Calculated properties

| Compound | System | Theory | Remark | Result |
|---|---|---|---|---|
| Ca-doped polar orthorhombic Hf<sub>0.5</sub>Zr<sub>0.5</sub>O<sub>2</sub> (Pca2₁) with Ca on 3.12% of cation sites and charge-compensating vacancies on 1.56% of O sites | (111) film at +1% biaxial strain, one quasi-random Zr16Hf15CaO63 cell, uniform polarization reversal with oxygen crossing the cation planes, through Pbcm | HSE06 on r2SCAN+rVV10 geometries | not checked against measurements | switching barrier E<sub>b</sub> 179.9 meV per formula unit |
| wurtzite-structure GaN with 8.33% of its cation sites occupied by Dy | stress-free, one quasi-random Ga44Dy4N48 cell, lowest unconstrained path found for polarization reversal in 48 formula units | r2SCAN+rVV10 | not checked against measurements | switching barrier E<sub>b</sub> 102.2 meV per formula unit |
| Hf-doped wurtzite AlN with Hf on 18.8% of cation sites and charge-compensating vacancies on 6.25% of cation sites | stress-free, one quasi-random Al36Hf9N48 cell, lowest unconstrained path found for polarization reversal in 48 formula units | PBEsol | not checked against measurements | switching barrier E<sub>b</sub> 52.4 meV per formula unit |
| polar Pca2₁ phase of ZrO<sub>2</sub> with 6.25 cat.% Y and 6.25 cat.% Ta | (001) film at -2% biaxial strain, one quasi-random Zr28Y2Ta2O64 cell, uniform polarization reversal with the polar and spacer layers swapping roles | LDA | not checked against measurements | switching barrier E<sub>b</sub> 33.1 meV per formula unit; end-point energy difference of the switching path (final minus initial) at fixed dopant arrangement -1.7 meV per formula unit; spontaneous polarisation along c, taken as half the switched charge 61.2 μC/cm2 |
| polar Pca2₁ phase of HfO<sub>2</sub> with 6.25 cat.% Ca and 6.25 cat.% Mo | stress-free, one quasi-random Hf28Ca2Mo2O64 cell, uniform polarization reversal through the tetragonal structure | PBEsol | not checked against measurements | switching barrier E<sub>b</sub> 39.7 meV per formula unit; end-point energy difference of the switching path (final minus initial) at fixed dopant arrangement -8.1 meV per formula unit; spontaneous polarisation along c, taken as half the switched charge 53.5 μC/cm2 |
| wurtzite-structure GaN with 33.3% of its cation sites occupied by Sc | stress-free, one quasi-random Ga32Sc16N48 cell, uniform polarization reversal through the layered hexagonal structure | HSE06 on r2SCAN+rVV10 geometries | not checked against measurements | switching barrier E<sub>b</sub> 209.0 meV per formula unit |
| Mg-doped polar orthorhombic ZrO<sub>2</sub> (Pca2₁) with Mg on 3.12% of cation sites and charge-compensating vacancies on 1.56% of O sites | (111) film at -2% biaxial strain, one quasi-random Zr31MgO63 cell, uniform polarization reversal with the polar and spacer layers swapping roles | r2SCAN | not checked against measurements | switching barrier E<sub>b</sub> 35.2 meV per formula unit; end-point energy difference of the switching path (final minus initial) at fixed dopant arrangement 26.3 meV per formula unit; spontaneous polarisation along c, taken as half the switched charge 50.3 μC/cm2 |
| Ca-doped polar orthorhombic HfO<sub>2</sub> (Pca2₁) with Ca on 3.12% of cation sites and charge-compensating vacancies on 1.56% of O sites | (111) film at 0% biaxial strain, one quasi-random Hf31CaO63 cell, uniform polarization reversal with the polar and spacer layers swapping roles | HSE06 on r2SCAN+rVV10 geometries | not checked against measurements; may be too low, as this method's own top may lie elsewhere; another path to the same state is lower | switching barrier E<sub>b</sub> 61.4 meV per formula unit |
| wz-AlN:Zn,Ta with 4.17% Zn and 2.08% Ta as percentages of all cation sites | stress-free, one quasi-random Al45Zn2TaN48 cell, uniform polarization reversal through the layered hexagonal structure | r2SCAN+rVV10 | not checked against measurements | switching barrier E<sub>b</sub> 212.8 meV per formula unit; end-point energy difference of the switching path (final minus initial) at fixed dopant arrangement 1.6 meV per formula unit; spontaneous polarisation along c, taken as half the switched charge 133.4 μC/cm2 |
| Lu-doped polar orthorhombic Hf<sub>0.5</sub>Zr<sub>0.5</sub>O<sub>2</sub> (Pca2₁) with Lu on 6.25% of cation sites and charge-compensating vacancies on 1.56% of O sites | stress-free, one quasi-random Hf15Zr15Lu2O63 cell, uniform polarization reversal with oxygen crossing the cation planes, through Pbcm | HSE06 on r2SCAN+rVV10 geometries | not checked against measurements | switching barrier E<sub>b</sub> 181.6 meV per formula unit |
| Lu-doped polar orthorhombic HfO<sub>2</sub> (Pca2₁) with Lu on 6.25% of cation sites and charge-compensating vacancies on 1.56% of O sites | stress-free, one quasi-random Hf30Lu2O63 cell, uniform polarization reversal through the tetragonal structure | PBEsol | not checked against measurements; the tetragonal structure is distorted | switching barrier E<sub>b</sub> 61.9 meV per formula unit; end-point energy difference of the switching path (final minus initial) at fixed dopant arrangement 10.5 meV per formula unit; spontaneous polarisation along c, taken as half the switched charge 50.1 μC/cm2 |
| Sr-doped polar orthorhombic HfO<sub>2</sub> (Pca2₁) with Sr on 6.25% of cation sites and charge-compensating vacancies on 3.12% of O sites | stress-free, one quasi-random Hf30Sr2O62 cell, uniform polarization reversal through the tetragonal structure | PBEsol | not checked against measurements; the tetragonal structure is distorted | switching barrier E<sub>b</sub> 64.2 meV per formula unit; end-point energy difference of the switching path (final minus initial) at fixed dopant arrangement 61.9 meV per formula unit; spontaneous polarisation along c, taken as half the switched charge 41.7 μC/cm2 |
| ZrO<sub>2</sub>:Ge (Pca2₁, Ge on 6.25% of cation sites) | (001) film at +2% biaxial strain, one quasi-random Zr30Ge2O64 cell, lowest unconstrained path found for polarization reversal in 32 formula units | LDA | not checked against measurements; the path passes a structure below both polar states; its saddle is one of uniform reversal | switching barrier E<sub>b</sub> 1.9 meV per formula unit |
| Hf<sub>0.5</sub>Zr<sub>0.5</sub>O<sub>2</sub> in the polar orthorhombic Pca2_1 structure with Y replacing 6.25% and Ge replacing 3.12% of the cations, charge-balanced by vacancies on 1.56% of the O sites | stress-free, one quasi-random Zr15Hf14Y2GeO63 cell, uniform polarization reversal with the polar and spacer layers swapping roles | LDA | not checked against measurements | switching barrier E<sub>b</sub> 39.3 meV per formula unit; end-point energy difference of the switching path (final minus initial) at fixed dopant arrangement 23.5 meV per formula unit; spontaneous polarisation along c, taken as half the switched charge 48.8 μC/cm2 |
| wurtzite-structure Al<sub>0.75</sub>Sc<sub>0.25</sub>N with 16.7% of its cation sites occupied by La | (0001) film at +2% biaxial strain, one quasi-random Al28Sc12La8N48 cell, lowest unconstrained path found for polarization reversal in 48 formula units | r2SCAN | not checked against measurements | switching barrier E<sub>b</sub> 17.7 meV per formula unit |
| wurtzite-structure ZnO with 50% of its cation sites occupied by Cd | stress-free, one quasi-random Zn24Cd24O48 cell, uniform polarization reversal through the layered hexagonal structure | PBEsol | not checked against measurements | switching barrier E<sub>b</sub> 72.9 meV per formula unit; end-point energy difference of the switching path (final minus initial) at fixed dopant arrangement 0.4 meV per formula unit |
| polar orthorhombic (Pca2_1) ZrO<sub>2</sub>, Mo on 6.25% of cation sites, compensating cation vacancies on 3.12% of cation sites | stress-free, one quasi-random Zr29Mo2O64 cell, uniform polarization reversal with the polar and spacer layers swapping roles | PBEsol | not checked against measurements; the saddle didn't fully converge; another path to the same state is lower | switching barrier E<sub>b</sub> 91.9 meV per formula unit |
| Zn-doped polar orthorhombic ZrO<sub>2</sub> (Pca2₁) with Zn on 3.12% of cation sites and charge-compensating vacancies on 1.56% of O sites | stress-free, one quasi-random Zr31ZnO63 cell, uniform polarization reversal with the polar and spacer layers swapping roles | PBEsol | not checked against measurements | switching barrier E<sub>b</sub> 37.3 meV per formula unit; end-point energy difference of the switching path (final minus initial) at fixed dopant arrangement 19.1 meV per formula unit; spontaneous polarisation along c, taken as half the switched charge 49.9 μC/cm2 |
| La- and F-doped o-Hf<sub>0.5</sub>Zr<sub>0.5</sub>O<sub>2</sub> (Pca2₁), La on 6.25% of cation sites and F on 3.12% of anion sites | stress-free, one quasi-random Hf15Zr15La2O62F2 cell, uniform polarization reversal through the tetragonal structure | HSE06 on r2SCAN+rVV10 geometries | not checked against measurements | switching barrier E<sub>b</sub> 48.8 meV per formula unit |
| polar Pca2₁ phase of ZrO<sub>2</sub> with 3.12 cat.% Sc and 3.12 cat.% Ta | stress-free, one quasi-random Zr30ScTaO64 cell, uniform polarization reversal through the tetragonal structure | PBEsol | not checked against measurements | switching barrier E<sub>b</sub> 42.4 meV per formula unit; end-point energy difference of the switching path (final minus initial) at fixed dopant arrangement -0.1 meV per formula unit; spontaneous polarisation along c, taken as half the switched charge 54.5 μC/cm2 |
| Sc-doped polar orthorhombic Hf<sub>0.5</sub>Zr<sub>0.5</sub>O<sub>2</sub> (Pca2₁) with Sc on 6.25% of cation sites and charge-compensating vacancies on 1.56% of O sites | (111) film at 0% biaxial strain, one quasi-random Hf15Zr15Sc2O63 cell, uniform polarization reversal through the tetragonal structure | LDA | not checked against measurements | switching barrier E<sub>b</sub> 42.8 meV per formula unit; end-point energy difference of the switching path (final minus initial) at fixed dopant arrangement 5.6 meV per formula unit; spontaneous polarisation along c, taken as half the switched charge 52.6 μC/cm2 |
| polar orthorhombic (Pca21) ZrO2 with Y on 6.25% of the cation sites, Sc on 6.25% of the cation sites and compensating vacancies on 3.12% of the O sites | stress-free, one quasi-random Zr28Y2Sc2O62 cell, lowest unconstrained path found for polarization reversal in 32 formula units | r2SCAN+rVV10 | not checked against measurements; a more distorted form of the stress-free polar phase is lower | switching barrier E<sub>b</sub> 18.4 meV per formula unit |
| Hf<sub>0.5</sub>Zr<sub>0.5</sub>O<sub>2</sub>:Ce (Pca2₁, Ce on 6.25% of cation sites) | (001) film at -1% biaxial strain, one quasi-random Hf15Zr15Ce2O64 cell, uniform polarization reversal through the tetragonal structure | HSE06 on r2SCAN+rVV10 geometries | not checked against measurements | switching barrier E<sub>b</sub> 49.0 meV per formula unit |
| polar orthorhombic (Pca21) HfO2 with Ta on 12.5% of the cation sites and N on 6.25% of the anion sites | stress-free, one quasi-random Hf28Ta4O60N4 cell, uniform polarization reversal with oxygen crossing the cation planes, through Pbcm | r2SCAN | not checked against measurements | switching barrier E<sub>b</sub> 160.2 meV per formula unit; end-point energy difference of the switching path (final minus initial) at fixed dopant arrangement 4.5 meV per formula unit; spontaneous polarisation along c, taken as half the switched charge 69.1 μC/cm2 |
| ZrO<sub>2</sub>:Ti (Pca2₁, Ti on 6.25% of cation sites) | (111) film at 0% biaxial strain, one quasi-random Zr30Ti2O64 cell, uniform polarization reversal through the tetragonal structure | HSE06 on r2SCAN+rVV10 geometries | not checked against measurements | switching barrier E<sub>b</sub> 34.4 meV per formula unit |
| AlN (wurtzite) | stress-free, uniform polarization reversal through the layered hexagonal structure | r2SCAN | not checked against measurements | switching barrier E<sub>b</sub> 234.8 meV per formula unit |
| HfO<sub>2</sub>:Zr (Pca2₁, Zr on 50% of cation sites) | stress-free, one quasi-random Hf16Zr16O64 cell, uniform polarization reversal with oxygen crossing the cation planes, through Pbcm | LDA | not checked against measurements | switching barrier E<sub>b</sub> 148.1 meV per formula unit; end-point energy difference of the switching path (final minus initial) at fixed dopant arrangement 0.0 meV per formula unit; spontaneous polarisation along c, taken as half the switched charge 66.7 μC/cm2 |
| wurtzite GaN with Zn on 25% of the cation sites and Nb on 12.5% of the cation sites | stress-free, one quasi-random Ga30Zn12Nb6N48 cell, lowest unconstrained path found for polarization reversal in 48 formula units | HSE06 on r2SCAN+rVV10 geometries | not checked against measurements | switching barrier E<sub>b</sub> 76.5 meV per formula unit |
| O-deficient orthorhombic Pca2_1 Hf<sub>0.25</sub>Zr<sub>0.75</sub>O<sub>2</sub> with uncompensated vacancies on 4.69% of the O sites | stress-free, one quasi-random Zr24Hf8O61 cell, uniform polarization reversal through the tetragonal structure | HSE06 on r2SCAN+rVV10 geometries | not checked against measurements | switching barrier E<sub>b</sub> 48.4 meV per formula unit |
| wz-AlN:Zn,V with 25% Zn and 12.5% V as percentages of all cation sites | stress-free, one quasi-random Al30Zn12V6N48 cell, uniform polarization reversal through the layered hexagonal structure | r2SCAN+rVV10 | not checked against measurements | switching barrier E<sub>b</sub> 182.2 meV per formula unit; end-point energy difference of the switching path (final minus initial) at fixed dopant arrangement -4.2 meV per formula unit; spontaneous polarisation along c, taken as half the switched charge 133.2 μC/cm2 |
| polar Pca2₁ phase of ZrO<sub>2</sub> with 6.25 cat.% Y and 6.25 cat.% Ta | stress-free, one quasi-random Zr28Y2Ta2O64 cell, uniform polarization reversal with oxygen crossing the cation planes, through Pbcm | r2SCAN | not checked against measurements | switching barrier E<sub>b</sub> 138.7 meV per formula unit; end-point energy difference of the switching path (final minus initial) at fixed dopant arrangement -0.2 meV per formula unit; spontaneous polarisation along c, taken as half the switched charge 68.3 μC/cm2 |
| wurtzite-structure AlN with 33.3% of its cation sites occupied by In | (0001) film at -2% biaxial strain, one quasi-random Al32In16N48 cell, uniform polarization reversal through the layered hexagonal structure | HSE06 on r2SCAN+rVV10 geometries | not checked against measurements | switching barrier E<sub>b</sub> 643.4 meV per formula unit |